Computed values

| Compound | Space group | Theory | a-axis length [Å] | Cell parameter along the c axis [Å] | Theoretical density [g/cm³] | Mean nearest-neighbour (NN) spacing [Å] | Mean separation ⟨d⟩ between cesium and its 5 closest neighbors [Å] |
|---|---|---|---|---|---|---|---|
| tetragonal PdCs2H2 | I4/mmm | HSE06 | 4.540 | 13.48 | 4.473 | 2.293 | 3.208 |